Simulation summary

When interstitial tantalum in corundum (aluminium oxide) (charge +1, spin 1, about S6 symmetry, nucleus: Al with 6 O at 1.85 to 1.98 Å, 5.15 Å from the atom with the most spin, mean of 6 alike) is calculated with HSE06 (remark: the isotropic part lacks core polarization), the ²⁷Al isotropic hyperfine coupling constant is 0.65 MHz and the axial part b of the aluminum-27 hyperfine interaction (A∥ = A_iso + 2b) is 0.19 MHz.

We ran HSE06 on Hf on Al's site next to Zr on Al's site in wurtzite AlN [P63mc] (charge -1, spin 1/2, about Cs symmetry, nucleus: Al with 4 N at 1.85 to 1.90 Å, 4.12 Å from the atom with the most spin, mean of 2 alike) (remark: the isotropic part lacks core polarization) and found that its ²⁷Al isotropic hyperfine coupling constant is -4.20 MHz and its axial part b of the aluminum-27 hyperfine interaction (A∥ = A_iso + 2b) is 1.63 MHz.